According to optB88-vdW, Ta2W3C2N3 (Amm2) (under biaxial strain of -1.5% in the (010) plane) has a density of states within about 0.2 eV of the Fermi energy of 0.193 states/eV per atom.
At the DFT-r2SCAN level, PdPtTe4 (Pca21) shows an atomic volume of 24.6 Å³ per atom.
At the MACE-MPA-0 (machine-learned potential) level, B4PAsSb2 (Amm2) (pressurized to 1 GPa) shows an atomic volume of 15.4 Å³ per atom.
According to DFT-PBEsol, TiMoNiAl5 (Pmm2) has a theoretical band gap of 0.00 eV.
At the DFT-HSE06 level, K2MgBr2Cl2 (I4/mmm) shows a volumetric mass density of 2.681 g/cm³, a mean distance to the closest neighbouring atom of 2.786 Å, a cell parameter a of 4.980 Å, a c-axis lattice parameter of 16.64 Å and an average distance from the K site to its 9 nearest neighbors of 3.452 Å.
At the AM05 level, demicheleite-(I) (BiSI) shows an electron effective mass of 0.32 m0.
According to rev-vdW-DF2, In2B4PSb5 (P3m1) (under biaxial strain of -0.75% in the (0001) plane) (remark: doubtful) has an energy relative to the unstrained structure of 1.247 meV/atom.
At the DFT-PBEsol level, Cd2SnSSe2 (P-3m1) shows a density of states within about 0.2 eV of the Fermi energy of 0.116 states/eV per atom.
At the HISS level, CsRbCd2SbAs (P4mm) (remark: doubtful: it includes the strain energy of another functional's geometry) shows a ΔE vs. Imm2 order of 5.597 meV/atom.
According to DFT-r2SCAN, MgCd2ZnTe4 (P-42m) has a theoretical band gap of 1.69 eV.
At the RPA@PBEsol level, RuCoAl2 (P4/mmm) (remark: doubtful: it includes the strain energy of another functional's geometry) shows an enthalpy of formation of -0.58 eV per atom.
According to mBEEF, PtSiCSn (Pmm2) (remark: doubtful: it includes the strain energy of another functional's geometry) has an enthalpy of formation of 0.19 eV per atom.